DFT results

We ran r2SCAN on Zn2Ag3Cu3 (Pm) and found that its imaginary part of the interband dielectric function at 0.5 eV is 47, its imaginary part of the interband dielectric function at 0.75 eV is 21, its imaginary part of the interband dielectric function at 1 eV is 34, its imaginary part of the interband dielectric function at 1.25 eV is 19, its imaginary part of the interband dielectric function at 1.5 eV is 12 and its imaginary part of the interband dielectric function at 2 eV is 5.0.
When Rh2InSi (Cmcm) is calculated with r2SCAN, the imaginary part of the interband dielectric function at 0.5 eV is 43, the imaginary part of the interband dielectric function at 0.75 eV is 31, the imaginary part of the interband dielectric function at 1 eV is 28, the imaginary part of the interband dielectric function at 1.25 eV is 18, the imaginary part of the interband dielectric function at 1.5 eV is 15 and the imaginary part of the interband dielectric function at 2 eV is 15.
We ran r2SCAN on RuFe4W (F-43m) and found that its imaginary part of the interband dielectric function at 0.5 eV is 105, its imaginary part of the interband dielectric function at 0.75 eV is 68, its imaginary part of the interband dielectric function at 1 eV is 35, its imaginary part of the interband dielectric function at 1.25 eV is 33, its imaginary part of the interband dielectric function at 1.5 eV is 37 and its imaginary part of the interband dielectric function at 2 eV is 40.
We ran r2SCAN on TiNb2Pt (P42/mmc) and found that its imaginary part of the interband dielectric function at 0.5 eV is 104, its imaginary part of the interband dielectric function at 0.75 eV is 67, its imaginary part of the interband dielectric function at 1 eV is 56, its imaginary part of the interband dielectric function at 1.25 eV is 51, its imaginary part of the interband dielectric function at 1.5 eV is 51 and its imaginary part of the interband dielectric function at 2 eV is 33.
We ran r2SCAN on Co3Al3Si4 (Im-3m) and found that its imaginary part of the interband dielectric function at 3 eV is 15 and its imaginary part of the interband dielectric function at 5 eV is 16.
We ran r2SCAN on Ba2NiCuAs2 (P-6m2) and found that its imaginary part of the interband dielectric function at 0.5 eV is 15, its imaginary part of the interband dielectric function at 0.75 eV is 29, its imaginary part of the interband dielectric function at 1 eV is 4.5, its imaginary part of the interband dielectric function at 1.25 eV is 5.1, its imaginary part of the interband dielectric function at 1.5 eV is 7.5 and its imaginary part of the interband dielectric function at 2 eV is 7.9.
We ran r2SCAN on MgAu2Ge (P21/m) and found that its imaginary part of the interband dielectric function at 3 eV is 11 and its imaginary part of the interband dielectric function at 5 eV is 4.1.
We ran r2SCAN on InPt2Ca2Ge3 (Cm) and found that its imaginary part of the interband dielectric function at 3 eV is 12 and its imaginary part of the interband dielectric function at 5 eV is 8.5.
We ran r2SCAN on Ta2GaSb3 (P-4m2) and found that its imaginary part of the interband dielectric function at 3 eV is 21 and its imaginary part of the interband dielectric function at 5 eV is 21.
When Al2AuMn (P4/mmm) is calculated with r2SCAN, the imaginary part of the interband dielectric function at 0.5 eV is 17, the imaginary part of the interband dielectric function at 0.75 eV is 15, the imaginary part of the interband dielectric function at 1 eV is 19, the imaginary part of the interband dielectric function at 1.25 eV is 23, the imaginary part of the interband dielectric function at 1.5 eV is 23 and the imaginary part of the interband dielectric function at 2 eV is 17.
We ran r2SCAN on InAg4 (I4/m) and found that its imaginary part of the interband dielectric function at 0.5 eV is 68, its imaginary part of the interband dielectric function at 0.75 eV is 39, its imaginary part of the interband dielectric function at 1 eV is 14, its imaginary part of the interband dielectric function at 1.25 eV is 7.0, its imaginary part of the interband dielectric function at 1.5 eV is 4.7 and its imaginary part of the interband dielectric function at 2 eV is 6.4.
We ran r2SCAN on AlAu4Ti (Cmmm) and found that its imaginary part of the interband dielectric function at 0.5 eV is 18, its imaginary part of the interband dielectric function at 0.75 eV is 21, its imaginary part of the interband dielectric function at 1 eV is 26, its imaginary part of the interband dielectric function at 1.25 eV is 26, its imaginary part of the interband dielectric function at 1.5 eV is 30 and its imaginary part of the interband dielectric function at 2 eV is 23.
When Ta3MgB8 (P6/mmm) is calculated with r2SCAN, the imaginary part of the interband dielectric function at 0.5 eV is 72, the imaginary part of the interband dielectric function at 0.75 eV is 55, the imaginary part of the interband dielectric function at 1 eV is 50, the imaginary part of the interband dielectric function at 1.25 eV is 43, the imaginary part of the interband dielectric function at 1.5 eV is 25 and the imaginary part of the interband dielectric function at 2 eV is 17.
We ran r2SCAN on La2RhIrGe2 (Pmc21) and found that its imaginary part of the interband dielectric function at 0.5 eV is 59, its imaginary part of the interband dielectric function at 0.75 eV is 59, its imaginary part of the interband dielectric function at 1 eV is 48, its imaginary part of the interband dielectric function at 1.25 eV is 26, its imaginary part of the interband dielectric function at 1.5 eV is 15 and its imaginary part of the interband dielectric function at 2 eV is 14.
We ran r2SCAN on Zn3Ag2Cu (Cmmm) and found that its imaginary part of the interband dielectric function at 3 eV is 11 and its imaginary part of the interband dielectric function at 5 eV is 3.5.
We ran r²SCAN+rVV10 on IrLa4AsS2 (P2/m) and found that its imaginary part of the interband dielectric function at 3 eV is 10 and its imaginary part of the interband dielectric function at 5 eV is 7.9.